Sc₂Pd₂AgAu (#38) was studied in rev-vdW-DF2, where its cell volume per atom equals 18 Å³/atom.
VTaC (#11) was studied in DFT (PBEsol), where its cell volume per atom equals 12 Å³/atom.
Mg₃Cd₃HfO₈ (#12) was studied in MACE-MPA-0 (machine-learned potential), where its cell volume per atom equals 13 Å³/atom.
InGaPSb (P3m1) was studied in r2SCAN meta-GGA, where its cell volume per atom equals 27 Å³/atom.
Ti₃Mo₂Si₂C₇ (#160) (-0.75% isotropic strain within the (0001) plane) was studied in HSE12, where its cell volume per atom equals 12 Å³/atom.
Within DFT (PBEsol), V₃CrRu₄ (#229) is found to have a cell volume per atom of 13 Å³/atom.
Within DFT (PBEsol), HfVTi₂N₄ (#47) is found to have a cell volume per atom of 10 Å³/atom.
Within DFT (PBEsol), Cd₅HgS₄Te₂ (#1) is found to have a cell volume per atom of 28 Å³/atom.
K₄SiGeP₄ (#23) (-2% uniaxial strain parallel to [001]) was studied in PET-MAD-S 1.6+D3(BJ) (machine-learned potential), where its cell volume per atom equals 27 Å³/atom.
Ca₂Y₂AgAuTe₆ (#38) was studied in r2SCAN+D3(BJ)-ATM, where its cell volume per atom equals 29 Å³/atom.
In₂Ga₂AsP₃ (#6) was studied in MS2, where its cell volume per atom equals 23 Å³/atom.
Mg₄ZnS₃Se₂ (#160) was studied in PET-OMat-S (machine-learned potential), where its cell volume per atom equals 24 Å³/atom.